First-principles data

Q: What does r²SCAN + Kubo-Greenwood on PBEsol geometries give for randomly distributed substitutional Ag on W sites in W (space group #229) (concentration of 12.0 per 100 host sites, no thermal vibrations, isotropic average) (remark: spin-orbit coupling, which is left out, would probably raise it)?
A: The residual resistivity is 76.5 μΩ cm and the residual resistivity per defect concentration is 6.4 μΩ cm per % of sites.

Q: What does LDA + Kubo-Greenwood on PBEsol geometries give for randomly distributed substitutional Re on Ir sites in Ir (space group #225) (concentration of 2.9 per 100 host sites, no thermal vibrations, isotropic average) (remark: spin-orbit coupling, which is left out, would probably raise it)?
A: The residual resistivity is 3.6 μΩ cm and the residual resistivity per defect concentration is 1.2 μΩ cm per % of sites.

Task: estimate the PBEsol + Kubo-Greenwood result for randomly distributed substitutional Ge on Al sites in Al3Sc (space group #221) (c = 2.9/100 per lattice site, or 4% relative to Al sites only, static ions, directional average) (remark: over 15% unsure, as the sampled cells differ; the extrapolation to zero broadening is over 20% unsure).
Answer: residual resistivity 5.5 μΩ cm and residual resistivity per defect concentration 1.9 μΩ cm per % of sites

Q: What does PBEsol + Kubo-Greenwood give for randomly located aluminum vacancy defects (V_Al) in Sc2Al (space group #194) (c = 5.9/100 per lattice site, or 18% relative to Al sites only, static ions, directional average) (remark: many defects may have changed form on relaxing)?
A: The residual resistivity is 174 μΩ cm and the residual resistivity per defect concentration is 30 μΩ cm per % of sites.

Q: What does LDA + Kubo-Greenwood on PBEsol geometries give for randomly distributed substitutional Hf on Cu sites in Cu (space group #225) (concentration of 12.0 per 100 host sites, no thermal vibrations, isotropic average)?
A: The residual resistivity is 106 μΩ cm and the residual resistivity per defect concentration is 8.8 μΩ cm per % of sites.

Q: What does PBEsol + Kubo-Greenwood give for randomly placed Ir atoms on Cu sites in CuAl2 (space group I4/mcm) (11.9 per 100 lattice sites, or 36% of the Cu sites, atoms at rest, averaged over directions)?
A: The residual resistivity is 31.4 μΩ cm and the residual resistivity per defect concentration is 2.6 μΩ cm per % of sites.

Q: What does LDA + Kubo-Greenwood on PBEsol geometries give for randomly placed interstitial F atoms in Nb (space group Im-3m) (6.0 per 100 lattice sites, atoms at rest, averaged over directions) (remark: not checked against measurements)?
A: The residual resistivity is 33.2 μΩ cm and the residual resistivity per defect concentration is 5.5 μΩ cm per % of sites.

Task: estimate the PBEsol + Kubo-Greenwood result for randomly distributed substitutional P on Al sites in RuAl (space group #221) (c = 11.8/100 per lattice site, or 24% relative to Al sites only, static ions, directional average).
Answer: residual resistivity 20.2 μΩ cm and residual resistivity per defect concentration 1.7 μΩ cm per % of sites

Q: What does PBEsol + Kubo-Greenwood give for Ru35Ta65 with an amorphous structure (prepared by melt quenching, static atoms) (remark: the same calculation in r2SCAN missed its lab check on glasses; a learned potential made the glass)?
A: The residual resistivity is 130 μΩ cm.

Q: What does r²SCAN + Kubo-Greenwood on PBEsol geometries give for randomly located silicon vacancy defects (V_Si) in Ni2Si (space group #62) (defects on 12.0 out of 100 sites in the crystal or 36% of silicon positions, ferromagnetic start, no atomic motion, orientational average, majority and minority spins conducting in parallel) (remark: spin mixing could raise it; the lattice partly rebuilt itself on relaxing; not fully relaxed; this functional tends to overestimate metals' moments)?
A: The residual resistivity is 106 μΩ cm and the residual resistivity per defect concentration is 8.8 μΩ cm per % of sites.

Task: estimate the PBEsol + Kubo-Greenwood result for randomly distributed substitutional B on N sites in ZrN (space group #225) (c = 2.9/100 per lattice site, or 6% relative to N sites only, static ions, directional average).
Answer: residual resistivity 5.4 μΩ cm and residual resistivity per defect concentration 1.9 μΩ cm per % of sites

Q: What does r²SCAN + Kubo-Greenwood on PBEsol geometries give for randomly distributed substitutional F on Al sites in Al (space group #225) (concentration of 12.0 per 100 host sites, no thermal vibrations, isotropic average) (remark: the lattice partly rebuilt itself on relaxing)?
A: The residual resistivity is 44.0 μΩ cm and the residual resistivity per defect concentration is 3.7 μΩ cm per % of sites.